With LDA, we obtain for L11 CuNi(112̄0) (6.2 Å thick layer) a γ_surf of 2.63 J m-2.

Calculations on intermetallic WRh₃(0001) (space group P6₃/mmc) (4.3 Å thick layer) with MACE-MPA-0 (machine-learned potential) yield a γ_surf of 2.21 J m-2.

With PBEsol, we obtain for α-GaHO₂(010) (7.4 Å thick layer) a γ_surf of 1.38 J m-2.

With r²SCAN, we obtain for MgZn2-type Re₂Y(101̄0) (14.1 Å thick layer) (remark: doubtful: it includes the strain energy of another functional's geometry) a γ_surf of 2.12 J m-2.

With rev-vdW-DF2, we obtain for hcp Hf(101̄0) (5.5 Å thick layer) (remark: doubtful: it includes the strain energy of another functional's geometry) a γ_surf of 2.11 J m-2.

Calculations on rock-salt ClLi(001) (space group Fm3̄m) (12.9 Å thick layer) with PBE yield a γ_surf of 0.12 J m-2.

With PET-MAD-S 1.6 (machine-learned potential), we obtain for the (100) surface of NbTiO4 (space group Cmmm) (13.4 Å film) a γ_surf of 0.66 J m-2.

With PET-OMat-S (machine-learned potential), we obtain for a (100) slab of iridium cobalt silicide IrCoSi₂ (space group P2₁) (13.7 Å thick layer) a γ_surf of 1.96 J m-2.

Calculations on cubic TeZn(110) (10.9 Å thick layer) with CHGNet 0.3.0 (machine-learned potential) yield a γ_surf of 0.09 J m-2. As measured, it has a surface energy of 0.56 J/m² ((110) face, fracture energy, fracture experiments).

With PET-OMat-S (machine-learned potential), we obtain for a (100) slab of titanium platinum palladium silicide Ti₂PtPdSi₂ (space group Pmn2₁) (3.8 Å thick layer) a γ_surf of 1.95 J m-2.

Calculations on the (001) surface of Hf2NbN3 (space group Cmcm) (8.9 Å film) with r²SCAN+rVV10 (remark: doubtful: it includes the strain energy of another functional's geometry) yield a γ_surf of 1.72 J m-2.

Calculations on ordered Ga₀.₅Al₀.₅Sb(010) (space group Pmc2₁) (15.0 Å thick layer) with r²SCAN yield a γ_surf of 0.57 J m-2.